{"compound": "AgCu2TaTe4", "space_group": "P-42m, No. 111", "method": "r²SCAN+rVV10", "total magnetic moment per atom [μ_B/atom]": 0.00}